Simulation summary

formula  symmetry  experiment  method  remark  formation energy [eV per atom]
NbIrSi  Pnma  -  PBEsol  -  -0.9
MoAl5  R-3c  -  PET-OMAD-S (machine-learned potential)  -  -0.2
CdScAlSe2Te2  C2  -  HSE06  doubtful: it includes the strain energy of another functional's geometry  -1.0
VMnInF6  P312  -  r2SCAN  -  -2.8
Pt2Mo  P6/mmm  -  r2SCAN  -  -0.2
Ba2CoZnN2  Pmmm  -  PBEsol  -  -0.4
AlTaSi  P3112  -  r2SCAN  -  -0.3
USrBa2O6  Fm-3m  USrBa2O6 (perovskite type): formation enthalpy -3257.3 kJ/mol (298.15 K, solution calorimetry)  MACE-MPA-0 (machine-learned potential)  -  -3.2
TiSn3S2Se4Te2  P3m1  -  PET-OMat-S (machine-learned potential)  doubtful: it includes the strain energy of another functional's geometry  -0.2
CsSbCl6 (cesium hexachloroantimonate)  R-3m  -  HSE06  -  -1.1
SrGe2P2  R-3m  -  r²SCAN+rVV10  doubtful: it includes the strain energy of another functional's geometry  -0.5
TaGa2SbO8  Cmmm  -  BLYP  doubtful: it includes the strain energy of another functional's geometry  -1.8
AgMgBa  P4/nmm  -  mBEEF  -  -0.3
Al4CuCo5WTi  Pmmm  -  MACE-MPA-0 (machine-learned potential)  -  -0.4
FeCdGe2As4  I-4  -  r2SCAN  -  0.0
CrLuB4  Cmmm  -  PBEsol  -  -0.7
RuTi4Al5  P4/mmm  -  r²SCAN+SOC  -  -0.5
InSbSe4  C2/m  -  MACE-MPA-0 (machine-learned potential)  doubtful: it includes the strain energy of another functional's geometry  -0.2
Te2SbAsCl2  Cm  -  PBEsol+D3(BJ)  doubtful: it includes the strain energy of another functional's geometry  -0.4
Ni4AlCo3  P2/m  -  PET-OMat-S (machine-learned potential)  -  -0.1
Pb4CdS3Se2  R3m  -  r2SCAN  -  -0.7
CdPb3Te4  Amm2  -  SevenNet-0 (machine-learned potential)  doubtful: it includes the strain energy of another functional's geometry  -0.3
AlTi3Ni3Ru  R3m  -  PBEsol  -  -0.3
Sc2YSiC  P4/mmm  -  LAK  doubtful: it includes the strain energy of another functional's geometry  -0.6